LC-ωPBE-D3(BJ)/SMD//B3LYP-D4 gives the aqueous reaction HF + Sb(OH)2(OSb(OH)2) → SbF(OH)2 + Sb(OH)3 (undissociated molecules at 1 mol/L in pure water, no explicit solvent) (remark: checked against only a few measurements; the continuum hydrates HF too weakly) a Gibbs free energy change for the reaction at 25 °C of -39.9 kJ/mol.
ωB97M-V//ωB97X-D3(BJ) predicts that the gas-phase dissociative electron attachment e⁻ + Rh(SiH3)(CO)3 → Rh(CO)3 + SiH3⁻ (remark: not checked against measurements) has a thermodynamic energy threshold E_thr at 0 K of 1.47 eV.
transition-state theory with Eckart tunneling on PW6B95-D3(BJ)//ωB97X-D3(BJ) predicts that the homogeneous gas-phase protolytic reaction between SiF4 and HI producing SiF3I and HF (remark: the same calculation in ωB97M-V missed its lab check on rates) has a log10 of the high-pressure-limit rate constant (cm³ molecule⁻¹ s⁻¹) at 100 °C of -36.8, a log10 of the high-pressure-limit rate constant (cm³ molecule⁻¹ s⁻¹) at 200 °C of -31.6, a log10 of the high-pressure-limit rate constant (cm³ molecule⁻¹ s⁻¹) at 300 °C of -28.2 and a log10 of the high-pressure-limit rate constant (cm³ molecule⁻¹ s⁻¹) at 400 °C of -25.8.
DD-PBE0 on HSE06 geometries gives W at an interstitial site in monoclinic HfO2 in P21/c (charge +3, spin 1/2, about C1 symmetry, nucleus: O with 1 W at 2.05 Å and 3 Hf at 2.17 to 2.19 Å, 2.05 Å from the atom with the most spin) a ¹⁷O isotropic hyperfine coupling constant of -1.40 MHz, an anisotropic part b of the ¹⁷O hyperfine interaction (A∥ = a_iso + 2b) of -7.68 MHz and a Voronoi spin population of the atom of 0.058 electrons.
harmonic transition-state theory on RPBE//rev-vdW-DF2 predicts that the reaction HF* → F* + H* on Al-terminated θ-CuAl2(001) precovered with 10.9 F per nm² (slab area 1.46 × 10⁻¹⁴ cm² per cell) (remark: the surface itself rearranges; the layer rearranges into a lower form than its reference; the layer has a lower arrangement that the search missed; the barrier may be too high, as the path starts above the reactants' lowest state; counts from the reactant's rearranged layer; the top may be too high, as its layer is in a higher form than the reactant's; the search may have missed a lower arrangement of the layer; may include a further rebuilding of the surface; the saddle is mainly another motion than the bond's breaking) has a log10 of the rate constant of the forward reaction in s⁻¹ at 200 °C of 5.6, a log10 of the rate constant of the forward reaction in s⁻¹ at 300 °C of 7.2 and a log10 of the rate constant of the forward reaction in s⁻¹ at 400 °C of 8.3.
ωB97X-D3(BJ) gives gaseous SnMe3(SMe) (name: (methanethiolato)trimethyltin) a q_Hirshfeld(Sn) of 0.49 e, a Hirshfeld charge on each CH3 ligand of -0.11 e and a Hirshfeld charge on the methanethiolato ligand of -0.17 e.
CCSD(T)//ωB97X-D3(BJ) gives the gas-phase ion-pair formation e⁻ + Si(OH)3(OMe) → Si(OH)3⁺ + OCH3⁻ + e⁻ (remark: not checked against measurements) a thermodynamic energy threshold E_thr at 0 K of 10.56 eV.
r²SCAN on r²SCAN+rVV10 geometries gives an O atom (bonded to O, and to 2 Ru of the surface) of intact adsorbed O2 on Ru(0001) fully covered with fcc-site H (surface concentration Γ = 0.99 nm⁻²) (remark: at best metastable, as a reacted form is lower; a bond of the surface opens) a Bader atomic charge q(O) in the electronic ground state of -0.43 e, a Q_Bader of O (final state, incl. core-hole charge) of -0.34 e and an extra electrons in the adsorbate's Bader volumes with the core hole relative to the ground state (overestimate of charge transfer) of 0.82.
DFT (LDA) gives the wurtzite polymorph of Al0.67Sc0.33N with As substituting for 2.08 of every 100 anions (no applied stress, one SQS realization with cell contents Al32Sc16N47As) (remark: not checked against measurements) a cell parameter a of 3.263 Å and a c-axis lattice parameter of 4.939 Å.
optB88-vdW//r²SCAN+rVV10 gives the reaction imidazole → N2C3H3* + H* (by N-H scission, opening one of the surface's Si-O bonds) on methylated a-SiO2 representing SiOCH, with surface densities of 2.8 nm⁻² for Si-CH3 and 1.4 nm⁻² for OH (1.45 nm² of surface per supercell) (remark: r2SCAN+rVV10 missed its lab check on barriers; a lower path may exist; one patch of a glass that a learned potential made; the slab may have a lower form) an energy barrier with respect to the adsorbed state of 2.60 eV and a TS energy relative to separated reactants of 1.40 eV.
PBE0-D3(BJ)//ωB97X-D3(BJ) gives gaseous Rh(CO)(N2)⁺ (triplet, cation of: carbonyl(dinitrogen)rhodium) (remark: the singlet is spin-contaminated, so the true gap may differ much) an Eel(S = 0) − Eel(S = 1) of 0.19 eV.
ωB97M-V//ωB97X-D3(BJ) gives the gas-phase dissociative ionization e⁻ + AlMe2(SiH3) → AlMe2⁺ + SiH3 + 2 e⁻ (remark: not checked against measurements) a thermodynamic energy threshold E_thr at 0 K of 9.08 eV.
rev-vdW-DF2 gives C2H4 adsorbed on Sc/Si-terminated ScSi(010) (axes c < a < b) (remark: this method missed its lab check on binding energies) a free energy of adsorption with harmonic vibrational contributions at 200 °C and 10 Pa of 0.21 eV, a free energy of adsorption with harmonic vibrational contributions at 300 °C and 10 Pa of 0.45 eV and a free energy of adsorption with harmonic vibrational contributions at 400 °C and 10 Pa of 0.68 eV.
PBEsol + non-self-consistent spin-orbit coupling on rescaled r²SCAN geometries predicts that an unsupported (111) film with a thickness of 0.42 nm, made of Ru1 Si1 in Pm-3m (5 atomic layers, Si-terminated on both sides, T = 300 K, transport along [10-1]) (remark: not checked against measurements) has a ballistic Landauer conductance per width of 4.73 G₀/nm, a Sharvin conductance per unit cross section GSh/A of 0.873 ×10¹⁵ S/m², a bulk-normalized ballistic conductance per area of 2.03 and a conductivity relative to bulk at the same constant relaxation time of 1.30.
optB88-vdW//rev-vdW-DF2 predicts that Al(C2H5)2(acac)* decomposition to Al(C2H5)2* and acac* over Al/Sc-terminated Al3Sc(111) (acac: acetylacetonate) (remark: the same calculation in rev-vdW-DF2 missed its lab check; DFT didn't follow the whole path) has a forward activation barrier from the adsorbed reactant of 0.44 eV and an energy of the activated complex relative to the reactant in the gas phase of -1.11 eV.
DFT-r2SCAN predicts that Si in Fd-3m (under uniaxial compression along [111], all other stress components relaxed) has a stored elastic energy at 12% strain in compression of 183.9 meV atom⁻¹, a stored elastic energy at 14% strain in compression of 248.8 meV atom⁻¹, a stored elastic energy at 16% strain in compression of 321.9 meV atom⁻¹, a stored elastic energy at 18% strain in compression of 401.8 meV atom⁻¹, a stored elastic energy at 19.4% strain in compression of 458.4 meV atom⁻¹ and a stored elastic energy at 20% strain in compression of 486.2 meV atom⁻¹.
rev-vdW-DF2//r²SCAN+rVV10 gives the reaction Zr(py)* + pyridine(g) → Zr(py)2* (py = pyridine) at the added Zr atom (originally bonded to 6 F) on β-phase ZrF4(100) with a single added ZrF4 unit (periodic surface cell, 1.54 nm² in area) (remark: not checked against measurements; a state may be metastable; crowded by its periodic images) a ligand uptake energy (negative = exothermic) of -1.19 eV.
ωB97X-D3(BJ) gives gaseous MnI(CO)⁻ (quartet, anion of: carbonyliodomanganese) a manganese–iodine distance of 2.599 Å, a manganese–carbon distance of 1.788 Å and an angle subtended at Mn by C and I of 180 degrees.
r²SCAN+rVV10 gives a single S atom on a pristine freestanding hexagonal SiO2 bilayer (at its deepest site) a total magnetization of 2 μB.
rev-vdW-DF2 gives the surface reaction Mo(NH3)I(ads) → Mo(NH2)I(ads) + H(ads) on the Mo/N-terminated (001) plane of β-Mo2N (remark: this method puts whole depositions too far uphill; the program warned about an electronic state) a reaction energy for separately adsorbed reactants and products of -0.93 eV.
scalar-relativistic Hartree-Fock gives an isolated neutral P–Ba atom pair (lowest-energy state found, with respect to the isolated atoms) (remark: not checked against measurements) a V(r = 1.2 Å) of 81.29 eV, a V(r = 1.3 Å) of 55.56 eV, a V(r = 1.4 Å) of 37.66 eV, a V(r = 1.5 Å) of 25.54 eV, a V(r = 1.6 Å) of 17.44 eV and a V(r = 1.8 Å) of 8.092 eV.
r²SCAN+rVV10//rev-vdW-DF2 gives SiH2Cl_ad → SiH2_ad + Cl_ad on PtSi (011) (Si-terminated, axes b < a < c) (remark: the same calculation in rev-vdW-DF2 missed its lab check; no saddle, as the path falls straight to the products) a top of the proposed energy profile, referenced to the adsorbed reactant of 0.37 eV.
ωB97M-V//ωB97X-D3(BJ) gives the gas-phase dissociative electron attachment e⁻ + PhPO3H2 → C6H6O2P⁻ (SMILES O=[P](O)c1ccccc1) + OH (parent molecule: phenylphosphonic acid) (remark: not checked against measurements) a thermodynamic energy threshold E_thr at 0 K of 2.91 eV.
r²SCAN-D4//ωB97X-D3(BJ) predicts that dissociative electron capture by gaseous SiF(NH3) to give Si(NH3) + F⁻ (remark: not checked against measurements) has a thermodynamic energy threshold E_thr at 0 K of 2.55 eV.